Computed values

formula & space group & system & theory & calculated direct band gap [eV] \\
\hline
GeSi3O8 & C2/m & +3% biaxial strain in the (100) plane & PBE0@PBE & 5.669 \\